Relaxed structures from a DFT study of an O vacancy holding one H in amorphous In-Ge oxide (In:Ge = 5:1)

They can include metastable forms and reference structures, such as a clean host or a free molecule. Learned potentials proposed many of the starting structures, and made any amorphous part.

A periodic cell (Ge10HIn50O94, charge -1), relaxed in HSE06:
155
Lattice="12.6658 0 0 0 12.6658 0 0 0 12.6658" pbc="T T T"
Ge 8.162 5.138 0.027
O 9.159 6.559 0.039
In 3.373 2.254 0.137
O 3.49 5.249 0.123
O 0.175 0.742 0.172
O 7.116 9.365 0.195
Ge 8.779 9.86 0.157
O 4.696 8.06 0.457
O 8.802 11.591 0.486
O 2.932 0.115 0.632
O 6.54 5.479 0.676
In 10.875 11.984 0.716
O 10.194 1.263 0.807
In 0.229 8.746 0.848
In 11.863 2.389 1.04
O 11.628 6.99 0.992
O 8.71 3.896 1.134
O 2.378 9.527 1.082
O 6.328 12.05 1.282
O 4.97 2.009 1.367
In 6.934 2.569 1.446
O 9.865 9.285 1.365
O 2.259 3.316 1.563
O 12.364 10.839 1.558
Ge 2.986 4.94 1.782
In 6.072 8.91 1.899
In 1.21 12.373 1.889
In 9.709 7.303 1.99
In 4.57 0.09 2.118
In 12.385 5.669 2.408
O 1.784 6.047 2.378
O 12.411 3.643 2.49
O 4.579 10.409 2.611
In 8.032 11.998 2.628
Ge 2.949 9.769 2.695
O 7.7 7.415 2.763
O 12.54 1.027 2.95
O 7.735 1.342 2.899
In 6.241 5.693 2.854
O 4.239 4.698 2.97
O 10.337 5.595 3.029
O 5.049 7.407 2.968
O 0.232 8.543 2.956
O 10.156 11.766 3.045
O 2.715 0.923 3.227
O 6.973 3.809 3.219
In 9.074 3.953 3.253
O 1.897 10.992 3.339
In 1.351 2.541 3.365
O 7.176 10.151 3.433
In 11.45 9.994 3.476
O 3.054 8.59 3.95
O 10.241 8.251 3.951
O 5.38 0.035 4.088
In 10.841 0.683 4.286
In 1.369 7.404 4.328
O 9.911 2.534 4.427
In 8.299 8.731 4.447
O 12.649 5.909 4.574
Ge 4.465 7.362 4.639
In 6.754 1.584 4.726
In 5.422 10.663 4.735
O 5.669 5.897 4.985
O 1.929 3.558 5.05
In 3.956 4.342 5.138
O 8.766 5.12 5.091
In 10.637 6.269 5.108
O 8.171 12.567 5.059
In 3.482 0.569 5.167
O 3.105 6.373 5.187
O 12.185 10.977 5.161
O 4.687 2.276 5.425
O 5.284 8.631 5.512
In 1.621 10.732 5.469
O 3.671 11.167 5.644
O 1.129 8.758 5.942
O 9.468 10.209 6.044
O 1.697 0.096 6.172
O 7.987 7.817 6.22
O 11.146 0.736 6.3
In 9.312 3.375 6.327
O 7.305 2.616 6.42
In 0.534 4.262 6.411
O 11.129 4.465 6.407
In 7.248 5.817 6.372
O 6.687 10.639 6.436
Ge 8.233 11.446 6.377
O 10.888 7.306 6.899
In 11.303 11.485 7.004
O 4.519 4.405 7.153
In 6.3 8.735 7.4
In 5.194 2.471 7.578
In 1.272 7.622 7.625
In 9.604 8.616 7.705
O 6.08 0.495 7.806
O 8.627 5.154 7.839
O 0.439 5.81 7.77
O 0.723 2.678 7.865
O 8.863 12.117 7.864
O 9.65 2.34 8.038
O 6.22 6.704 8.025
O 3.332 7.639 7.988
In 1.904 0.281 8.212
In 10.883 5.639 8.239
In 11.57 1.782 8.334
In 7.917 1.367 8.442
O 3.386 1.798 8.391
In 4.3 5.884 8.597
O 12.51 12.396 8.57
O 7.951 9.193 8.66
O 10.793 10.191 8.661
O 3.192 11.459 9.045
O 1.152 9.083 9.079
O 5.329 9.661 9.063
In 5.319 11.827 9.137
O 6.556 2.827 9.214
O 11.303 3.968 9.373
In 3.267 9.236 9.351
In 2.086 3.011 9.496
In 7.75 5.986 9.532
O 2.682 4.979 9.559
O 9.844 6.898 9.631
In 9.317 11.365 9.903
In 12.371 10.137 10.122
O 8.794 0.702 10.246
O 5.552 5.101 10.194
O 1.597 0.995 10.328
O 7.138 11.3 10.415
O 11.613 1.651 10.504
In 6.986 9.215 10.528
Ge 6.128 3.438 10.848
O 3.604 7.368 10.839
Ge 12.046 4.145 10.911
O 6.9 7.253 10.932
O 4.891 0.044 11.027
Ge 0.009 0.316 11.037
O 12.384 5.895 11.013
O 8.034 4.428 11.088
O 9.16 9.576 11.149
H 3.483 2.617 11.152
O 0.936 11.414 11.218
O 11.126 11.8 11.194
In 2.946 11.998 11.241
O 1.034 3.697 11.288
In 1.925 5.849 11.266
O 3.398 9.928 11.341
In 10.807 7.195 11.487
In 9.57 2.019 11.607
O 11.874 8.916 11.687
In 5.226 6.379 11.883
In 6.765 12.595 12.008
O 10.952 3.642 12.199
O 7.564 1.802 12.305
Ge 3.182 8.498 12.336
O 1.665 7.572 12.438

A periodic cell (Ge10HIn50O94, charge +1), relaxed in r2SCAN:
155
Lattice="12.6658 0 0 0 12.6658 0 0 0 12.6658" pbc="T T T"
Ge 8.376 4.927 0.129
O 3.519 5.133 0.131
O 9.133 6.498 0.13
In 10.914 12.117 0.09
O 11.554 4.266 0.181
Ge 8.747 9.88 0.233
O 0.143 0.974 0.295
O 7.063 9.429 0.261
O 4.773 7.944 0.448
O 8.848 11.638 0.362
O 6.658 5.135 0.742
In 0.273 8.811 0.728
O 2.922 12.403 0.668
O 11.55 7.167 0.87
O 2.432 9.423 1.03
O 6.4 12.324 1.125
In 11.426 2.4 1.262
O 8.867 3.696 1.303
O 12.234 10.985 1.309
O 4.76 2.156 1.373
In 6.771 2.685 1.507
O 2.065 3.399 1.452
O 9.741 9.328 1.542
Ge 2.872 4.958 1.8
In 12.224 5.488 1.931
In 1.126 12.403 1.875
In 4.524 0.158 1.951
In 6.093 8.839 1.984
In 9.66 7.293 2.053
O 1.589 6.041 2.324
Ge 2.983 9.768 2.634
O 4.628 10.371 2.576
In 7.944 12.04 2.648
O 12.159 3.6 2.759
O 7.637 7.398 2.844
O 0.192 8.679 2.842
O 12.339 1.009 2.92
O 7.754 1.428 2.861
In 6.217 5.676 2.931
O 4.158 4.701 2.955
O 10.372 5.598 3.048
O 4.949 7.357 2.975
O 2.574 0.978 3.091
O 9.985 11.793 3.086
In 11.279 10.058 3.196
O 1.93 11.011 3.239
In 1.225 2.566 3.302
O 6.941 3.794 3.39
In 9.1 3.913 3.427
O 7.141 10.156 3.487
O 5.313 0.052 3.948
O 10.237 8.213 4.016
O 2.979 8.635 3.965
In 1.239 7.406 4.187
In 10.797 0.586 4.354
In 8.317 8.767 4.547
In 6.729 1.656 4.716
O 9.861 2.46 4.66
Ge 4.374 7.375 4.659
In 5.364 10.691 4.743
O 0.023 5.889 4.851
O 12.106 11.067 4.882
In 3.42 0.6 4.974
O 1.925 3.481 5.029
O 5.617 5.889 5.048
In 3.893 4.341 5.102
O 3.009 6.366 5.14
O 7.981 12.579 5.06
O 8.818 5.11 5.202
In 10.666 6.286 5.169
In 1.544 10.712 5.295
O 4.689 2.264 5.379
O 5.255 8.618 5.528
O 3.608 11.221 5.696
O 1.584 0.151 5.929
O 0.934 8.794 5.851
O 9.343 10.223 5.973
In 0.514 4.346 6.317
O 8.028 7.735 6.333
O 10.891 0.462 6.413
In 7.209 5.714 6.434
Ge 8.127 11.455 6.367
O 6.588 10.607 6.518
O 7.335 2.533 6.576
In 9.332 3.345 6.584
O 11.103 4.438 6.662
In 11.286 11.112 6.787
O 11.074 7.256 7.039
O 4.457 4.331 7.138
In 6.343 8.648 7.408
In 5.016 2.361 7.539
In 0.99 7.652 7.547
O 5.933 0.402 7.667
O 0.562 2.725 7.779
O 8.502 4.938 7.934
O 3.124 7.555 7.919
In 9.575 8.343 7.894
O 8.649 12.102 7.906
In 2.073 12.628 7.916
O 0.581 5.677 7.995
In 11.688 1.366 8.133
O 6.199 6.623 8.128
O 0.055 12.06 8.28
In 7.762 1.314 8.413
O 3.198 1.658 8.374
O 9.731 2.209 8.43
In 11.093 5.572 8.47
In 4.262 5.91 8.475
O 10.751 10.034 8.502
O 7.976 9.269 8.762
In 5.438 11.572 8.938
O 1.101 9.156 9.009
O 5.3 9.464 9.064
O 3.275 11.385 9.088
In 1.943 3.081 9.291
In 3.198 9.131 9.284
O 6.155 2.455 9.357
O 9.776 6.875 9.596
O 3.044 4.775 9.657
In 7.766 5.699 9.706
In 9.129 11.094 9.733
In 12.384 10.445 9.938
O 10.999 4.017 9.989
O 12.082 1.637 10.26
O 8.47 0.744 10.373
H 4.682 0.922 10.423
O 5.846 4.797 10.507
O 7.052 11.169 10.463
In 6.909 9.068 10.642
In 9.756 2.384 10.728
O 10.844 11.705 10.736
O 4.969 0.096 10.847
O 12.361 6.227 10.779
O 3.733 7.27 10.783
Ge 5.623 3.074 10.935
O 2.251 1.556 11.049
In 2.004 5.951 11.026
O 6.932 7.104 11
O 0.994 11.851 11.025
O 1.091 3.961 11.138
O 8.579 4.273 11.181
Ge 12.105 4.54 11.222
Ge 0.606 0.892 11.264
O 9.162 9.292 11.295
O 3.436 9.816 11.29
In 3.076 11.853 11.341
In 10.675 7.519 11.458
O 11.994 9.139 11.563
In 7.115 0.127 11.897
In 5.315 6.209 11.992
O 6.842 2.297 12.072
Ge 3.262 8.396 12.327
O 1.726 7.496 12.379
In 3.42 2.753 12.539
O 10.151 1.463 12.651

A periodic cell (Ge10HIn50O94, charge +1), relaxed in HSE06:
155
Lattice="12.6658 0 0 0 12.6658 0 0 0 12.6658" pbc="T T T"
Ge 8.368 4.926 0.129
O 3.521 5.136 0.144
O 9.141 6.485 0.128
In 10.928 12.124 0.069
O 11.577 4.264 0.16
Ge 8.756 9.887 0.234
O 0.162 0.958 0.288
O 7.078 9.427 0.263
O 8.876 11.639 0.356
O 4.773 7.937 0.454
O 6.661 5.16 0.731
In 0.267 8.799 0.725
O 2.93 12.362 0.701
O 11.543 7.164 0.858
O 2.424 9.397 1.033
O 6.434 12.318 1.134
In 11.47 2.399 1.228
O 8.851 3.701 1.306
O 12.222 11.003 1.31
O 4.774 2.13 1.381
In 6.774 2.68 1.526
O 2.095 3.382 1.456
O 9.743 9.328 1.538
Ge 2.865 4.951 1.803
In 4.549 0.138 1.941
In 12.208 5.486 1.912
In 1.123 12.399 1.894
In 9.656 7.299 2.043
In 6.101 8.833 1.976
O 1.569 6.014 2.317
Ge 2.983 9.757 2.626
O 4.628 10.344 2.569
O 12.177 3.597 2.718
In 7.941 12.044 2.684
O 7.643 7.403 2.837
O 0.171 8.672 2.83
O 12.332 1.017 2.918
O 7.71 1.422 2.898
In 6.217 5.683 2.928
O 4.142 4.712 2.966
O 10.369 5.606 3.036
O 4.979 7.356 2.985
O 2.545 0.971 3.112
O 9.972 11.795 3.135
In 11.28 10.065 3.2
O 1.922 10.987 3.233
In 1.226 2.57 3.3
O 6.951 3.822 3.364
In 9.091 3.936 3.427
O 7.14 10.149 3.487
O 5.299 0.028 3.937
O 2.975 8.589 3.916
O 10.223 8.22 4.005
In 1.23 7.399 4.172
In 10.781 0.629 4.342
In 8.319 8.772 4.542
In 6.705 1.62 4.748
O 9.855 2.491 4.656
Ge 4.373 7.361 4.653
In 5.364 10.664 4.731
O 0.003 5.901 4.844
O 12.117 11.016 4.904
In 3.417 0.562 4.964
O 1.898 3.505 5.019
In 3.876 4.329 5.102
O 5.61 5.876 5.051
O 3.013 6.36 5.144
O 7.95 12.56 5.074
O 8.82 5.129 5.204
In 10.657 6.301 5.156
In 1.546 10.697 5.289
O 4.675 2.225 5.4
O 5.227 8.606 5.535
O 3.606 11.186 5.638
O 0.983 8.772 5.838
O 1.619 0.107 5.967
O 9.335 10.231 5.982
In 0.492 4.371 6.307
O 8 7.766 6.326
O 10.927 0.482 6.388
In 7.209 5.756 6.419
Ge 8.111 11.442 6.378
O 6.579 10.593 6.505
O 7.348 2.498 6.578
In 9.316 3.368 6.588
O 11.09 4.447 6.683
In 11.276 11.141 6.783
O 11.01 7.254 7.016
O 4.416 4.295 7.132
In 6.321 8.658 7.413
In 1.053 7.681 7.546
In 4.985 2.335 7.56
O 5.926 0.393 7.709
O 0.556 2.774 7.785
O 8.427 4.924 7.923
In 9.566 8.363 7.886
O 8.638 12.107 7.904
O 0.571 5.732 7.951
O 3.148 7.574 7.951
In 2.065 12.608 7.952
In 11.701 1.397 8.117
O 6.168 6.635 8.101
O 0.042 12.086 8.281
In 7.759 1.32 8.415
O 3.164 1.651 8.386
O 9.737 2.206 8.418
In 4.252 5.897 8.428
In 11.117 5.607 8.463
O 10.755 10.048 8.487
O 7.98 9.282 8.757
O 1.124 9.194 8.989
In 5.441 11.583 8.99
O 5.315 9.484 9.084
O 3.288 11.387 9.108
In 1.945 3.094 9.289
In 3.216 9.143 9.307
O 6.129 2.438 9.371
O 3.031 4.799 9.63
O 9.779 6.877 9.584
In 7.766 5.688 9.707
In 9.138 11.101 9.719
In 12.387 10.448 9.931
O 10.998 4.03 9.977
O 12.113 1.643 10.249
O 8.469 0.774 10.373
H 4.684 0.903 10.497
O 5.864 4.787 10.53
O 7.081 11.176 10.477
In 6.946 9.072 10.637
In 9.765 2.396 10.713
O 10.845 11.688 10.731
O 12.353 6.234 10.764
O 3.732 7.27 10.812
O 4.964 0.069 10.898
Ge 5.637 3.071 10.952
In 2.027 5.94 11.047
O 6.924 7.109 10.964
O 1.012 11.872 10.995
O 2.263 1.582 11.082
O 1.088 3.984 11.11
O 8.58 4.272 11.184
Ge 12.105 4.553 11.201
Ge 0.63 0.907 11.261
O 9.17 9.291 11.303
O 3.417 9.803 11.306
In 10.679 7.52 11.449
In 3.072 11.83 11.378
O 12.009 9.131 11.553
In 7.147 0.128 11.911
In 5.325 6.219 11.984
O 6.838 2.288 12.095
Ge 3.259 8.379 12.338
O 1.724 7.482 12.383
O 10.193 1.473 12.624
In 3.456 2.76 12.551

A periodic cell (Ge10HIn50O94, charge +1), relaxed in r2SCAN:
155
Lattice="12.6658 0 0 0 12.6658 0 0 0 12.6658" pbc="T T T"
O 9.149 6.461 0.021
O 0.043 0.648 0.131
Ge 8.132 5.064 0.086
O 10.113 1.482 0.224
O 11.956 4.091 0.151
O 3.402 5.267 0.175
O 7.04 9.429 0.233
Ge 8.735 9.872 0.175
O 8.744 11.627 0.429
O 2.91 0.023 0.642
O 4.683 8.041 0.564
In 10.782 12.112 0.646
O 6.509 5.357 0.758
In 0.227 8.798 0.829
O 11.612 7.002 0.968
O 8.651 3.734 1.1
O 2.425 9.65 1.08
In 11.737 2.305 1.185
O 6.418 12.638 1.164
O 9.77 9.286 1.432
In 6.802 2.502 1.487
O 2.056 3.375 1.54
O 12.26 10.838 1.462
O 4.777 2.24 1.573
Ge 2.86 4.939 1.844
In 1.18 12.268 1.816
In 9.676 7.268 1.984
In 6.088 8.829 1.976
In 4.501 0.215 2.071
In 12.278 5.399 2.166
O 1.622 6.068 2.361
O 4.659 10.443 2.607
In 7.974 12.071 2.593
Ge 3.016 9.815 2.705
O 12.174 3.464 2.85
O 7.648 7.387 2.777
O 12.454 0.893 2.859
O 7.963 1.461 2.903
O 0.189 8.609 2.916
O 10.097 11.836 2.931
O 4.132 4.73 3.02
O 10.259 5.514 2.958
In 6.179 5.613 2.969
O 5.014 7.34 3.043
O 2.69 0.88 3.226
In 1.32 2.447 3.317
O 6.932 3.732 3.337
In 9.077 3.793 3.282
O 1.91 10.99 3.345
In 11.359 10.009 3.35
O 7.198 10.201 3.417
O 3.018 8.599 3.95
O 5.454 0.095 4.02
O 10.206 8.217 3.953
In 1.255 7.398 4.227
In 10.808 0.623 4.308
In 8.262 8.725 4.443
O 12.558 5.853 4.542
O 9.936 2.488 4.612
In 6.776 1.679 4.702
Ge 4.367 7.375 4.691
In 5.479 10.719 4.75
O 1.94 3.48 4.988
O 12.174 10.991 5.022
In 3.484 0.583 5.145
O 8.751 5.055 5.089
O 5.565 5.821 5.13
In 10.558 6.273 5.076
O 8.162 12.581 5.098
In 3.869 4.349 5.183
O 2.983 6.394 5.234
In 1.638 10.68 5.441
O 4.708 2.311 5.457
O 5.3 8.627 5.489
O 3.712 11.19 5.65
O 1.077 8.711 5.949
In 0.368 4.313 6.02
O 1.674 0.075 6.134
O 9.48 10.187 6.086
O 7.971 7.774 6.215
O 10.946 0.504 6.357
In 7.29 5.75 6.38
Ge 8.248 11.446 6.404
O 7.334 2.593 6.51
In 9.302 3.364 6.487
O 11.046 4.452 6.518
O 6.729 10.572 6.501
O 10.927 7.234 6.91
In 11.389 11.225 6.928
O 4.04 4.303 7.347
In 6.237 8.618 7.399
In 5.06 2.432 7.596
O 0.531 2.741 7.557
In 1.446 7.45 7.553
O 0.53 5.608 7.7
In 9.614 8.556 7.676
O 5.978 0.501 7.751
O 8.712 5.17 7.911
O 3.522 7.723 7.874
O 8.756 12.072 7.974
In 11.641 1.5 8.076
O 6.249 6.517 8.07
In 1.956 0.219 8.186
O 9.704 2.3 8.323
In 11.007 5.568 8.321
In 7.85 1.317 8.359
O 3.211 1.868 8.403
O 12.616 12.184 8.461
In 2.06 3.603 8.672
In 4.384 5.946 8.673
O 10.742 10.118 8.663
O 7.908 8.578 8.799
O 3.193 11.423 9.046
O 6.539 2.851 9.131
O 1.202 8.861 9.093
O 5.365 9.6 9.057
In 5.328 11.746 9.069
O 2.589 5.412 9.423
In 3.278 9.219 9.356
In 7.996 6.351 9.494
O 10.076 6.896 9.675
In 12.404 9.985 10.039
In 9.29 11.342 9.965
O 11.737 1.496 10.235
O 10.853 4.047 10.178
O 7.14 11.239 10.337
O 8.469 0.793 10.43
O 1.59 0.922 10.428
H 1.525 1.904 10.608
O 5.183 4.744 10.575
In 6.885 9.17 10.623
O 1.213 3.486 10.722
Ge 6.419 3.525 10.712
O 4.921 0.099 10.889
In 9.878 2.249 10.871
O 12.638 5.942 10.878
O 3.729 7.436 10.866
Ge 12.622 0.152 11.034
O 7.973 4.474 11.043
O 6.795 7.148 10.975
Ge 12.337 4.209 11.111
O 0.954 11.313 11.129
O 11.066 11.743 11.123
O 9.086 9.522 11.168
In 2.063 6.041 11.27
O 3.583 9.985 11.339
In 3.009 12.011 11.294
In 10.939 7.089 11.562
O 11.836 8.916 11.682
In 6.819 0.134 11.787
O 6.568 2.35 11.998
In 5.19 6.328 12.044
O 1.71 7.735 12.409
Ge 3.251 8.621 12.387
In 3.401 2.461 12.654

A periodic cell (Ge10HIn50O94, charge +1), relaxed in HSE06:
155
Lattice="12.6658 0 0 0 12.6658 0 0 0 12.6658" pbc="T T T"
O 9.154 6.458 0.016
O 0.059 0.599 0.138
Ge 8.113 5.084 0.059
O 3.387 5.282 0.182
O 7.047 9.434 0.208
Ge 8.738 9.872 0.155
O 12.096 4.052 0.269
O 10.167 1.439 0.4
O 4.676 8.025 0.535
O 8.771 11.611 0.465
O 6.505 5.401 0.735
In 10.81 12.066 0.699
O 2.921 12.452 0.722
In 0.218 8.748 0.848
O 11.622 6.954 0.972
O 8.633 3.746 1.058
O 2.404 9.534 1.109
O 6.408 12.636 1.126
In 11.845 2.263 1.258
O 9.782 9.262 1.381
O 4.795 2.272 1.54
In 6.805 2.513 1.479
O 12.273 10.809 1.503
O 2.088 3.373 1.593
Ge 2.859 4.937 1.852
In 6.084 8.827 1.928
In 1.189 12.245 1.864
In 4.49 0.279 2.036
In 9.698 7.269 1.959
In 12.301 5.361 2.182
O 1.622 6.063 2.368
In 7.972 12.073 2.543
O 4.681 10.386 2.603
O 7.662 7.395 2.728
Ge 3.039 9.791 2.694
O 12.481 0.88 2.888
O 7.904 1.439 2.902
O 12.214 3.447 2.928
O 10.276 5.52 2.944
In 6.165 5.621 2.939
O 0.159 8.574 2.927
O 4.131 4.761 3.031
O 5.057 7.36 3.042
O 10.099 11.831 2.969
O 2.689 0.882 3.245
O 6.951 3.768 3.288
In 9.059 3.846 3.256
In 1.37 2.47 3.364
In 11.387 10.006 3.395
O 7.211 10.216 3.388
O 1.937 10.955 3.352
O 10.183 8.239 3.93
O 3.032 8.562 3.918
O 5.442 0.084 3.984
In 1.277 7.392 4.216
In 10.765 0.671 4.287
In 8.232 8.707 4.372
O 9.886 2.519 4.563
O 12.565 5.879 4.557
In 6.774 1.648 4.708
Ge 4.379 7.375 4.675
In 5.494 10.71 4.714
O 1.944 3.521 5.034
In 10.564 6.3 5.032
In 3.509 0.552 5.135
O 8.745 5.106 5.068
O 5.582 5.834 5.107
O 12.217 10.924 5.069
O 8.15 12.615 5.124
In 3.886 4.355 5.193
O 3.011 6.393 5.234
In 1.674 10.669 5.439
O 4.708 2.284 5.454
O 5.277 8.634 5.495
O 3.742 11.173 5.626
O 1.14 8.707 5.926
In 0.378 4.373 6.056
O 9.496 10.265 6.096
O 1.727 0.042 6.152
O 7.937 7.839 6.171
O 11.001 0.538 6.308
In 9.291 3.405 6.439
In 7.289 5.811 6.359
Ge 8.236 11.483 6.418
O 7.335 2.6 6.485
O 11.034 4.51 6.48
O 6.734 10.586 6.48
O 10.85 7.325 6.841
In 11.407 11.278 6.925
O 4.114 4.29 7.328
In 6.221 8.641 7.389
In 1.447 7.501 7.55
In 5.069 2.419 7.586
O 0.485 2.831 7.596
In 9.572 8.668 7.592
O 0.45 5.728 7.688
O 6.006 0.518 7.796
O 8.701 5.235 7.874
O 3.498 7.709 7.922
O 6.226 6.548 8.047
O 8.749 12.106 7.987
In 11.63 1.533 8.076
In 1.965 0.172 8.198
O 9.718 2.336 8.214
In 10.975 5.702 8.21
In 7.884 1.371 8.365
O 3.204 1.838 8.37
O 12.61 12.252 8.429
In 4.369 5.921 8.647
O 10.753 10.154 8.658
In 2.047 3.507 8.761
O 7.919 8.583 8.769
O 3.2 11.402 9.046
O 6.538 2.86 9.127
O 1.191 8.893 9.081
O 5.365 9.615 9.051
In 5.316 11.755 9.072
O 2.584 5.334 9.414
In 3.274 9.219 9.372
In 7.995 6.384 9.471
O 10.088 6.834 9.699
In 9.291 11.377 9.97
In 12.368 9.928 10.065
O 11.697 1.431 10.242
O 7.136 11.266 10.332
O 8.488 0.805 10.451
O 1.585 0.882 10.452
O 10.718 3.949 10.495
O 5.168 4.752 10.561
In 6.902 9.197 10.593
H 1.526 1.849 10.673
O 1.137 3.421 10.727
Ge 6.417 3.548 10.696
O 4.886 0.055 10.892
O 12.622 5.862 10.904
O 6.78 7.185 10.932
O 3.698 7.407 10.861
Ge 12.61 0.117 11.04
O 7.906 4.551 11.022
In 9.907 2.136 11.089
O 9.07 9.566 11.142
O 0.927 11.282 11.078
Ge 12.298 4.149 11.198
In 2.05 6.009 11.247
O 11.044 11.73 11.169
O 3.523 9.952 11.347
In 2.988 11.988 11.343
In 10.957 7.022 11.574
O 11.816 8.864 11.698
In 6.769 0.152 11.764
O 6.607 2.368 11.972
In 5.192 6.341 12.006
O 1.674 7.706 12.366
Ge 3.22 8.577 12.383
In 3.487 2.612 12.524

A periodic cell (Ge10HIn50O94, charge +1), relaxed in r2SCAN:
155
Lattice="12.6658 0 0 0 12.6658 0 0 0 12.6658" pbc="T T T"
O 10.122 1.451 0.045
In 3.369 2.294 0.028
Ge 8.335 4.966 0.069
O 3.451 5.21 0.091
O 9.148 6.503 0.092
O 11.697 4.207 0.173
O 7.122 9.273 0.23
Ge 8.778 9.819 0.204
In 10.879 12.103 0.184
O 0.141 0.952 0.287
O 4.753 8.026 0.42
O 8.827 11.576 0.357
O 2.966 0.068 0.593
O 6.643 5.185 0.728
In 0.262 8.835 0.75
O 11.566 7.145 0.871
O 2.434 9.574 1.011
O 6.405 12.158 1.16
In 11.452 2.373 1.27
O 8.859 3.75 1.258
O 12.263 10.983 1.342
O 2.086 3.315 1.436
O 4.851 2.099 1.505
In 6.846 2.662 1.489
O 9.789 9.313 1.524
Ge 2.873 4.896 1.733
In 12.246 5.467 1.915
In 1.15 12.407 1.867
In 4.597 0.079 2.006
In 9.679 7.282 2.036
In 6.108 8.844 1.969
O 1.601 5.941 2.368
Ge 2.969 9.746 2.647
O 4.615 10.36 2.595
In 7.979 11.986 2.622
O 7.799 1.377 2.828
O 12.147 3.586 2.773
O 12.346 0.992 2.923
O 4.177 4.683 2.885
In 6.268 5.651 2.888
O 4.991 7.324 2.932
O 7.675 7.377 2.853
O 0.226 8.667 2.854
O 10.028 11.795 3.031
O 2.585 0.954 3.112
O 10.411 5.607 3.05
In 11.31 10.047 3.233
O 1.935 11.009 3.245
In 1.208 2.533 3.32
O 7.003 3.775 3.375
In 9.152 3.929 3.408
O 7.159 10.121 3.472
O 3 8.547 3.914
O 5.369 0 3.992
O 10.264 8.211 4.015
In 1.259 7.373 4.194
In 10.771 0.582 4.358
Ge 4.419 7.329 4.612
In 8.342 8.761 4.556
In 6.795 1.623 4.687
O 9.851 2.47 4.669
In 5.377 10.643 4.753
O 0.05 5.875 4.892
O 12.085 11.114 4.906
In 3.455 0.563 4.982
O 1.915 3.461 5.019
In 3.91 4.236 4.971
O 5.638 5.827 4.994
O 8.073 12.569 5.054
O 8.875 5.119 5.209
O 3.086 6.33 5.223
In 10.699 6.309 5.171
O 4.742 2.22 5.336
In 1.521 10.74 5.302
O 5.29 8.563 5.505
O 3.6 11.177 5.658
O 0.904 8.816 5.779
O 1.604 0.161 5.93
O 9.391 10.221 5.965
In 0.537 4.342 6.342
O 8.07 7.731 6.343
O 10.914 0.525 6.42
In 7.23 5.759 6.369
Ge 8.161 11.438 6.365
O 6.643 10.561 6.462
O 7.335 2.499 6.564
In 9.319 3.363 6.601
O 11.111 4.449 6.731
In 11.271 11.175 6.829
O 4.279 4.224 7.037
O 11.183 7.306 7.026
In 6.351 8.649 7.428
In 5.083 2.327 7.504
In 0.793 7.751 7.523
O 5.97 0.364 7.714
O 0.583 2.758 7.831
O 2.963 7.747 7.793
O 8.37 4.92 7.929
In 3.966 6.036 7.856
In 9.63 8.324 7.935
O 8.698 12.081 7.903
In 2.061 12.663 7.922
O 0.682 5.703 8.002
O 6.008 6.562 7.987
In 11.674 1.425 8.156
O 3.232 1.686 8.293
O 0.042 12.132 8.32
In 7.776 1.282 8.433
O 9.708 2.237 8.454
In 11.184 5.579 8.521
O 10.752 10.067 8.531
O 7.977 9.193 8.741
O 1.05 9.207 8.996
O 5.29 9.471 9.072
O 3.26 11.414 9.056
In 5.435 11.627 9.104
O 6.242 2.603 9.317
In 2.034 3.053 9.291
In 3.166 9.186 9.28
O 3.215 4.866 9.551
In 7.322 5.349 9.624
O 9.97 6.93 9.552
In 9.157 11.113 9.772
O 10.986 4.025 10.04
H 4.109 4.698 10
In 12.38 10.456 9.989
O 11.987 1.635 10.301
O 8.454 0.697 10.393
O 7.135 11.053 10.482
In 6.965 8.946 10.607
O 5.537 4.61 10.675
In 9.719 2.357 10.771
O 12.444 6.205 10.815
O 3.632 7.354 10.787
O 10.863 11.706 10.818
O 5.06 0.071 10.909
O 2.148 1.524 10.941
O 6.839 6.946 10.881
Ge 5.492 2.768 10.959
O 1.193 4.016 11.012
O 8.463 4.239 11.142
In 2.01 6.016 11.094
O 1.02 11.808 11.066
Ge 0.529 0.822 11.233
Ge 12.177 4.501 11.201
O 9.197 9.235 11.267
O 3.358 9.897 11.275
In 3.154 11.973 11.262
In 10.717 7.496 11.444
O 12.008 9.127 11.584
In 7.005 0.01 11.89
In 5.24 6.231 12.035
O 6.81 2.197 12.079
Ge 3.228 8.489 12.322
O 1.728 7.542 12.495
